| Compound | Space group | Functional | Result |
|---|---|---|---|
| GeO₃Sn | R-3 | DFT-r2SCAN | hole effective mass in the heaviest direction 0.92 m_0; VB1–VB2 splitting at the VBM 2.19 eV; smallest vertical gap to the next band up among states near the conduction band edge 0.74 eV; minimum energy spacing between the highest and second-highest valence bands near the band edge 2.00 eV |
| B₂O₅Zn₂ | P-1 | DFT-r2SCAN | hole effective mass in the heaviest direction 12.53 m_0; VB1–VB2 splitting at the VBM 0.27 eV; smallest vertical gap to the next band up among states near the conduction band edge 1.90 eV; minimum energy spacing between the highest and second-highest valence bands near the band edge 0.00 eV; absolute CBM offset between spin channels 0.00 eV; energy separation between the VBM and the opposite-spin valence band edge 0.00 eV |